Simulation summary

Zr2PdNi3Al2 (P3m1, no. 156), germanium replacing aluminum (Ge_Al) (next to 3 Ni and 3 Pd), 1 out of 8
functional: r²SCAN+SOC
density of states N(E) averaged over approximately E_F ± 0.4 eV: 0.549 states/eV per atom

Zr3AlO (Cmcm, no. 63), neutral aluminum self-interstitial (Al_i), 30-atom supercell
functional: DFT (r2SCAN)
density of states N(E) averaged over approximately E_F ± 0.4 eV: 0.556 states/eV per atom

SrMgAu2Ge2 (C2/m), Li substituting for Au, 1 in 8
functional: vdW-DF2
remark: doubtful
density of states N(E) averaged over approximately E_F ± 0.4 eV: 0.417 states/eV per atom

HfCoGe (Pnma)
functional: DFT (LDA)
density of states N(E) averaged over approximately E_F ± 0.4 eV: 0.701 states/eV per atom

WMoIrRh (Pmmm), Mn substituting for Rh, 1 in 8
functional: DFT (PBEsol)
density of states N(E) averaged over approximately E_F ± 0.4 eV: 0.610 states/eV per atom
spin polarisation of the electronic states near the Fermi level: -4.85 %
cell spin magnetic moment: 1.536 μB
highest spin moment of any atom: 1.550 μB

Sb3Te2 (R-3m, no. 166)
functional: DFT (r2SCAN)
density of states N(E) averaged over approximately E_F ± 0.4 eV: 0.490 states/eV per atom

La2Ir4AsP3 (P-4m2, no. 115), silicon replacing arsenic (Si_As), 1 out of 4
functional: vdW-DF3-opt1
density of states N(E) averaged over approximately E_F ± 0.4 eV: 0.483 states/eV per atom

Ti3Mn8Ga (P3m1, no. 156), vanadium replacing titanium (next to 1 Ga, 12 Mn and 3 Ti), 1 out of 9
functional: DFT (r2SCAN)
density of states N(E) averaged over approximately E_F ± 0.4 eV: 1.045 states/eV per atom

W3ReS7Se (P3m1), Te substituting for S (site 7 of 7), 1 in 21
functional: rVV10
density of states N(E) averaged over approximately E_F ± 0.4 eV: 0.227 states/eV per atom

LaInAl (Pnma, no. 62), neutral aluminum vacancy defect (Vac_Al), 24-atom supercell
functional: r²SCAN+D3(BJ)+SOC
density of states N(E) averaged over approximately E_F ± 0.4 eV: 0.674 states/eV per atom

CaMgAgAu4 (I-4m2, no. 119)
functional: DFT (PBEsol)
density of states N(E) averaged over approximately E_F ± 0.4 eV: 0.318 states/eV per atom
mixing enthalpy with respect to I-4m2 CaMgAg5 and I-4m2 CaMgAu5: -39.13 meV per atom

TiMo2Se6 (P3m1, no. 156), antimony replacing selenium (Sb_Se) (site 6 of 6), 1 out of 24
functional: hybrid DFT (HSE06)
density of states N(E) averaged over approximately E_F ± 0.4 eV: 0.220 states/eV per atom